DFT results

DFT (PBEsol) predicts that tetragonal Bi$_4$Y$_5$Te in I4/m, #87 has a compression modulus of 61 GPa.

PET-MAD-S 1.6 (machine-learned potential) gives orthorhombic Al$_3$GaBAs$_5$ in Imm2, #44 a compression modulus of 75 GPa.

PET-OMAD-S (machine-learned potential) predicts that monoclinic Cd$_4$ZnMgS$_2$Se$_4$ in Cm, #8 has a compression modulus of 54 GPa.

PET-OMat-S (machine-learned potential) gives Nb2Cu3Al in P63/mmc a compression modulus of 162 GPa.